Calculated properties

Within r2SCAN+D3(BJ), Sb₄O₄SeS in Pm (remark: doubtful: the cell and its end members may not have kept one structure) is found to have an energy of mixing from Sb2O2S and Sb2O2Se in the P21/m structure of 0.809 meV/atom.